Computed values

MnIr2In4 in R-3m / BEEF-vdW (remark: not the ground state) / average volume per atom: 20 Å3/atom
Li7BiO6 in R3 / r²SCAN / CBM effective mass: 0.81 m0
WV2C in Cmcm, +3% uniaxial strain along [100], other dimensions held / r²SCAN / average nearest-neighbor distance ⟨dNN⟩: 2.241 Å / shortest V nearest-neighbour distance: 2.181 Å / d_max from V to its first coordination shell: 2.422 Å
TlCoF6 in R-3 / HSE / magnetic moment per atom: 0.5 μB/atom
AgCuPdSn in Pmmm / HSE / calculated band-gap energy: 0.0 eV
YPt2Pb in P63/mmc / optB88-vdW (remark: doubtful: it includes the strain energy of another functional's geometry) / ΔEf: -0.8 eV/atom
SnS2 (stannic sulfide), isolated sheet, +2% biaxial strain in its plane / r²SCAN / calculated band-gap energy: 2.0 eV
PrPtPdAl in P63mc, on the lattice of PrPtPdIn / GGA-PBEsol / DOS near EF (about ±0.2 eV): 2.332 states/eV per atom / spin polarization near EF: 79.06 % / maximum spin magnetic moment on a single atom: 1.900 Bohr magnetons